At the r²SCAN level, MgRh2PdB (P4/mmm) shows an average Bader volume per Mg atom of 5.8 Å3, an average Bader volume per Rh atom of 19.2 Å3, an average Bader volume per Pd atom of 18.7 Å3 and an average Bader volume per B atom of 6.1 Å3. At the r²SCAN+U level, BiCoF5 (C2/c) shows an average Bader volume per Bi atom of 17.1 Å3, an average Bader volume per Co atom of 9.5 Å3 and an average Bader volume per F atom of 16.1 Å3. According to r²SCAN, Ag4P3Se4 (P-1) has an average Bader volume per Ag atom of 21.4 Å3, an average Bader volume per P atom of 17.5 Å3 and an average Bader volume per Se atom of 29.7 Å3. According to r²SCAN, BaPd4Ga8 (I4/mmm) has an average Bader volume per Ba atom of 23.1 Å3, an average Bader volume per Pd atom of 18.4 Å3 and an average Bader volume per Ga atom of 16.0 Å3. At the r²SCAN+rVV10 level, C23H34O3 (P1) shows an average Bader volume per C atom of 8.2 Å3, an average Bader volume per H atom of 6.6 Å3 and an average Bader volume per O atom of 16.0 Å3. At the r²SCAN level, Y2Sc5Ni2 (Cmce) shows an average Bader volume per Y atom of 29.8 Å3, an average Bader volume per Sc atom of 19.4 Å3 and an average Bader volume per Ni atom of 24.9 Å3. At the r²SCAN+rVV10 level, Tl3Bi3PaSe8 (R-3m) shows an average Bader volume per Tl atom of 31.2 Å3, an average Bader volume per Bi atom of 23.9 Å3, an average Bader volume per Pa atom of 21.6 Å3 and an average Bader volume per Se atom of 34.1 Å3. According to r²SCAN, CoIrSb6 (C2/m) has an average Bader volume per Co atom of 13.9 Å3, an average Bader volume per Ir atom of 22.6 Å3 and an average Bader volume per Sb atom of 26.2 Å3. At the r²SCAN+U+rVV10 level, Tl2Mn3Br8 (C2/m) shows an average Bader volume per Tl atom of 33.3 Å3, an average Bader volume per Mn atom of 12.3 Å3 and an average Bader volume per Br atom of 36.3 Å3. At the r²SCAN level, AgGa3Al (P6_3mc) shows an average Bader volume per Ag atom of 17.8 Å3, an average Bader volume per Ga atom of 17.6 Å3 and an average Bader volume per Al atom of 14.3 Å3. At the r²SCAN level, YPt2Al2 (I4/mmm) shows an average Bader volume per Y atom of 15.3 Å3, an average Bader volume per Pt atom of 32.1 Å3 and an average Bader volume per Al atom of 6.4 Å3. According to r²SCAN, Na2(OH)Cl (P2_1/m) has an average Bader volume per Na atom of 9.0 Å3, an average Bader volume per O atom of 20.0 Å3, an average Bader volume per H atom of 3.0 Å3 and an average Bader volume per Cl atom of 34.3 Å3. At the r²SCAN level, Ca3Pd2As3 (Cmcm) shows an average Bader volume per Ca atom of 14.0 Å3, an average Bader volume per Pd atom of 24.1 Å3 and an average Bader volume per As atom of 28.1 Å3. According to r²SCAN, Ca2Co4Ge3P (P4mm) has an average Bader volume per Ca atom of 12.8 Å3, an average Bader volume per Co atom of 13.5 Å3, an average Bader volume per Ge atom of 19.0 Å3 and an average Bader volume per P atom of 18.6 Å3. According to r²SCAN, LaCoGe2 (Cmmm) has an average Bader volume per La atom of 21.6 Å3, an average Bader volume per Co atom of 13.9 Å3 and an average Bader volume per Ge atom of 21.1 Å3. According to r²SCAN, Sc6PtBi2 (P-62m) has an average Bader volume per Sc atom of 14.2 Å3, an average Bader volume per Pt atom of 41.2 Å3 and an average Bader volume per Bi atom of 42.5 Å3. At the r²SCAN level, AuSb2As (Pmm2) shows an average Bader volume per Au atom of 24.6 Å3, an average Bader volume per Sb atom of 23.9 Å3 and an average Bader volume per As atom of 23.5 Å3. At the r²SCAN level, GdTaSi (P4/nmm) shows an average Bader volume per Gd atom of 20.1 Å3, an average Bader volume per Ta atom of 17.7 Å3 and an average Bader volume per Si atom of 25.3 Å3. According to r²SCAN+rVV10, Y8SbP3Te4 (R-3m) has an average Bader volume per Y atom of 16.3 Å3, an average Bader volume per Sb atom of 38.9 Å3, an average Bader volume per P atom of 32.3 Å3 and an average Bader volume per Te atom of 40.1 Å3. According to r²SCAN, Ba2CaBiO6 (R-3) has an average Bader volume per Ba atom of 24.0 Å3, an average Bader volume per Ca atom of 11.0 Å3, an average Bader volume per Bi atom of 12.0 Å3 and an average Bader volume per O atom of 15.1 Å3. At the r²SCAN level, SrNiP2 (Cmcm) shows an average Bader volume per Sr atom of 16.8 Å3, an average Bader volume per Ni atom of 12.5 Å3 and an average Bader volume per P atom of 20.4 Å3. According to r²SCAN, Zr2AgGa2 (P4/mbm) has an average Bader volume per Zr atom of 16.2 Å3, an average Bader volume per Ag atom of 22.4 Å3 and an average Bader volume per Ga atom of 19.2 Å3. At the r²SCAN level, Zr2TiNi4Sb4 (Pm) shows an average Bader volume per Zr atom of 14.5 Å3, an average Bader volume per Ti atom of 11.3 Å3, an average Bader volume per Ni atom of 14.8 Å3 and an average Bader volume per Sb atom of 25.3 Å3. At the r²SCAN level, ZrVCo (Amm2) shows an average Bader volume per Zr atom of 14.7 Å3, an average Bader volume per V atom of 14.1 Å3 and an average Bader volume per Co atom of 16.6 Å3.